Q: What does DFT (r2SCAN) give for a (201)-oriented surface of Co5B16 (Pmma, No. 51) (NM calculation)?
A: The work function is 4.92 eV.

Q: What does DFT (r2SCAN) give for a (001)-oriented surface of Mo2Ta2C3 (C2/m, No. 12)?
A: The work function is 3.88 eV.